{"compound": "MgZrPt2", "space_group": "Fm-3m, no. 225", "method": "r2SCAN meta-GGA", "wavelength (dip in reflectance) [nm]": 400, "reflectance (dip in reflectance) [%]": 32}
{"compound": "Ba2PtZn2", "space_group": "C2/m, no. 12", "method": "r2SCAN meta-GGA", "wavelength (dip in reflectance) [nm]": 400, "reflectance (dip in reflectance) [%]": 36}
{"compound": "V5Sb", "space_group": "Cmmm, no. 65", "method": "r2SCAN meta-GGA", "wavelength (dip in reflectance) [nm]": 610, "reflectance (dip in reflectance) [%]": 51}
{"compound": "Y3Mg3Ir2Zn", "space_group": "P-62m, no. 189", "method": "r2SCAN meta-GGA", "wavelength (dip in reflectance) [nm]": 740, "reflectance (dip in reflectance) [%]": 59}
{"compound": "AgInGa6", "space_group": "Pmm2, no. 25", "method": "r2SCAN meta-GGA", "wavelength (dip in reflectance) [nm]": 710, "reflectance (dip in reflectance) [%]": 79}
{"compound": "TaAlGe", "space_group": "Fdd2, no. 43", "method": "r2SCAN meta-GGA", "wavelength (dip in reflectance) [nm]": 390, "reflectance (dip in reflectance) [%]": 42}
{"compound": "Ba2Pt4AgGe3", "space_group": "P-4m2, no. 115", "method": "r2SCAN meta-GGA", "wavelength (dip in reflectance) [nm]": 400, "reflectance (dip in reflectance) [%]": 37}
{"compound": "NiGeTe4", "space_group": "P2/m, no. 10", "method": "r²SCAN+rVV10", "wavelength (dip in reflectance) [nm]": 390, "reflectance (dip in reflectance) [%]": 43}
{"compound": "LuSn2", "space_group": "Cmcm, no. 63", "method": "r2SCAN meta-GGA", "wavelength (dip in reflectance) [nm]": 410, "reflectance (dip in reflectance) [%]": 52}
{"compound": "TmPdIn", "space_group": "P-62m, no. 189", "method": "r2SCAN meta-GGA", "wavelength (dip in reflectance) [nm]": 550, "reflectance (dip in reflectance) [%]": 45}
{"compound": "Nd2ScSi2", "space_group": "P4/mbm, no. 127", "method": "r2SCAN meta-GGA", "wavelength (dip in reflectance) [nm]": 580, "reflectance (dip in reflectance) [%]": 45}
{"compound": "Fe6CoNi", "space_group": "R-3m, no. 166", "method": "r2SCAN meta-GGA", "wavelength (dip in reflectance) [nm]": 410, "reflectance (dip in reflectance) [%]": 48}
{"compound": "Ba4Au3", "space_group": "R-3m", "method": "r2SCAN meta-GGA", "wavelength (dip in reflectance) [nm]": 550, "reflectance (dip in reflectance) [%]": 35}
{"compound": "ThSiH", "space_group": "Cmcm, no. 63", "method": "r2SCAN meta-GGA", "wavelength (dip in reflectance) [nm]": 440, "reflectance (dip in reflectance) [%]": 42}
{"compound": "InCr2S4", "space_group": "Fd-3m", "method": "r2SCAN meta-GGA", "wavelength (dip in reflectance) [nm]": 420, "reflectance (dip in reflectance) [%]": 23}
{"compound": "ScAu", "space_group": "Pm-3m, no. 221", "method": "r2SCAN meta-GGA", "wavelength (dip in reflectance) [nm]": 510, "reflectance (dip in reflectance) [%]": 23}